With DFT (r2SCAN), we obtain for an In atom (neighbours O at 2.09, 2.14 and 2.31 Å; nearest metal Ga at 3.15 Å; 3.17 Å from the defect) with the most spin in its sphere at an O vacancy holding one H (charge 0; as H on metal; the missing O was bonded to 2 In and 1 Ga; nearest metals Ga at 1.6 Å, In at 2.3 Å, In at 3.2 Å, Ga at 3.3 Å and In at 3.6 Å) in amorphous InGaZnO4 of low density (4.75 g/cm³) (remark: not checked against measurements; a learned potential made the glass; this method's Ga and In couplings were 30 to 70% too small in two measured radicals; the isotropic part lacks core polarization; this form is never the stable one in HSE06) a ¹¹⁵In isotropic hyperfine coupling constant of 7816 MHz, a ¹¹⁵In hyperfine coupling tensor principal component (smallest in magnitude) of 7747 MHz, a ¹¹⁵In HFCC (intermediate-magnitude principal component) of 7751 MHz and a ¹¹⁵In A-tensor principal value (largest by absolute value) of 7950 MHz.